Simulation summary

## bare Mo(110) surface, reaction [C4H10N]* + MoCl5 → Cl* + [C4H10N]MoCl4 at a full inhibitor layer of butylamine (bound by BuNH2 → C4H10N* + ½ H2; 5.9 per nm²), 1.54 nm² cell, gas at 10 Pa
transition-state theory on rev-vdW-DF2//r2SCAN+rVV10 results
remark: not checked against measurements; each molecule is taken to wait as the bound ion; from a constrained structure, not a true saddle; the top may be a constrained point on the way into the layer; with estimated vibrations
log10(k_−1/s⁻¹) for the reverse step at 400 °C: -2.8
log10 of the fraction of impinging molecules that react at 400 °C: -15.4

## wz-AlN:Ca,Zr with 8.33% Ca and 8.33% Zr as percentages of all cation sites, (0001) film at +2% biaxial strain, one quasi-random Al40Ca4Zr4N48 cell
r2SCAN+rVV10 results
mean net Bader charge of Al: 2.49 e
mean net Bader charge of Ca: 1.44 e
mean net Bader charge of Zr: 2.31 e
mean net Bader charge of N: -2.39 e

## amorphous Al2O3 with 7.2 OH per nm², reaction [C2H5O]* + Mo(NtBu)2(NMe2)2 → NMe2* + [C2H5O]Mo(NtBu)2(NMe2) (Mo(NtBu)2(NMe2)2 = bis(tert-butylimido)bis(dimethylamido)molybdenum) at a full inhibitor layer of ethanol (bound by EtOH + OH* → C2H5O* + H2O; 5.4 per nm²), less one molecule per cell,, 1.11 nm² cell
rev-vdW-DF2//r2SCAN+rVV10 results
remark: not checked against measurements; in the adsorbed product the ligand only bridges to the surface; one patch of a glass that a learned potential made; the slab has a lower form
reaction energy before product desorption, relative to the separated reactants: 0.55 eV

## aqueous [Bi(C3H4N2)(OH)(H2O)5]²⁺, distorted pentagonal bipyramidal, singlet, ligand bound by 1 ring N, protonated at ring N; ligand, in any protonation state: imidazole
ωB97M-V/SMD//B3LYP-D4 with no outer waters results
Bi IAO atomic charge: 1.74 e
intrinsic atomic orbital charge on the imidazole ligand: 0.28 e
average intrinsic atomic orbital (IAO) charge per coordinated water molecule: 0.11 e
hydroxide ligand IAO charge: -0.56 e
most positive H atomic charge (IAO): 0.433 e

## neutral Li atom interacting with a neutral Ta atom in vacuum, lowest electronic state found, spin-unrestricted
scalar-relativistic CCSD(T) results
remark: unlike r2SCAN's
net number of unpaired spins at a separation of 0.4 Å: 0.00
net number of unpaired spins at a separation of 1.6 Å: 0.00

## BN [F-43m], C_N, with the pure elements as reservoirs
rev-vdW-DF2 with HSE06 band edges results
remark: not checked against measurements
formation energy for EF in the middle of the band gap: 3.10 eV
ground-state defect charge for EF − EV = Eg/2: -1 e

## surface reaction Mo(NH2)I2(ads) → Mo(HI)(NH)I(ads) on Mo/N-terminated β-Mo2N(001)
rev-vdW-DF2 results
remark: this method puts whole depositions too far uphill; the program warned about an electronic state
surface reaction energy ΔE, each adsorbate in its own cell: 2.17 eV

## gas-phase dissociative electron attachment e⁻ + Al(EtCp)Me2 → Al(EtCp)Me + CH3⁻
B2GP-PLYP-D3(BJ)//ωB97X-D3(BJ) results
remark: not checked against measurements
0 K thermochemical threshold energy: 3.28 eV

## amorphous indium gallium zinc oxide with an atomic ratio of In:Ga:Zn = 2:1:2, In atom (bonded to 6 O at 2.10 to 2.60 Å), defect-free, quenched sample 2
HSE06 on r2SCAN geometries results
remark: such values missed their lab check, which had only other elements; a learned potential made the glass; the sign means little, as η is near 1
¹¹⁵In quadrupolar coupling constant C_Q: 200 MHz

## otherwise H-covered Si(001)-2×1, with its top layer of Ge, reaction AsHC(CH3)3* → AsH2* + CH2C(CH3)2(g) (β-hydride elimination; the group's β H atom goes to the As atom that bore the alkyl) at the two atoms of one dimer (Ge-AsHC(CH3)3 and Ge-H), 2.36 nm² cell
ωB97M-V//r2SCAN+rVV10 results
remark: not checked against measurements; a lower path may exist; a structure isn't fully relaxed
reaction barrier: 2.74 eV
reverse reaction barrier relative to the adsorbed product state: 1.79 eV

## amorphous HfO2 with 6.7 F per nm², ligand transfer F* + SiCl2(CH3)2 → Cl* + SiFCl(CH3)2, which hands Cl to a top Hf atom (originally bonded to 5 F and 1 O), 1.19 nm² cell
transition-state theory on ωB97M-V//r2SCAN+rVV10 results
remark: r2SCAN+rVV10 missed its lab check on barriers; a higher saddle may lie on the way; one patch of a glass that a learned potential made; the barrier may be largely the molecule's release from another site; the surface is metastable, as it has a lower form
log10 of the rate of passing over the activation barrier in s⁻¹ per available site, gas reactant at 1 Torr, 250 °C: -1.7
log10 of the rate of passing over the activation barrier in s⁻¹ per available site, gas reactant at 1 Torr, 350 °C: -1.4
base-10 logarithm of the forward rate constant in s⁻¹ at 150 °C, with the adsorbed state as the initial state: -2.3
base-10 logarithm of the forward rate constant in s⁻¹ at 250 °C, with the adsorbed state as the initial state: 0.3
base-10 logarithm of the forward rate constant in s⁻¹ at 350 °C, with the adsorbed state as the initial state: 2.1

## α-SnO [P4/nmm], interstitial H next to interstitial H, charge 0, atom: O with 4 Sn at 2.19 to 2.25 Å, 2.3 Å from the defect
r2SCAN ΔSCF results
remark: such values missed their lab check
O 1s core-level shift relative to the perfect crystal: -0.09 eV
O 1s initial-state CLS vs. defect-free bulk: -0.07 eV
final-state relaxation contribution to the O 1s BE shift from the perfect-lattice value: -0.02 eV

## CuAl2 [I4/mcm], Cu_i
RPBE + dilute-defect thermodynamics results
remark: not checked against measurements
E_f,eff (low T, stoichiometric composition): 0.98 eV

## TaHF4(a) → TaF4(a) + H(a) on the Al-terminated (110) face of Al3Ta
rev-vdW-DF2 results
remark: this method missed its lab check
energy barrier for the surface reaction from the adsorbed initial state: 0.30 eV

## neutral Ga atom interacting with a neutral Cd atom in vacuum, lowest electronic state found, head-on collision, by centre-of-mass energy
scalar-relativistic ωB97M-V results
remark: not checked against measurements
minimum approach distance at an energy of 1000 eV: 0.630 Å
minimum approach distance at an energy of 3000 eV: 0.4552 Å

## β-Si3N4 [P6_3/m], Fe_i, charge 0, spin 1, about S6 symmetry, nucleus: N with 3 Si at 1.73 Å, 4.44 Å from the atom with the most spin, mean of 6 alike
r2SCAN on HSE06 geometries results
¹⁴N nuclear quadrupole coupling constant: -2.37 MHz
Voronoi spin population of the atom: -0.001 electrons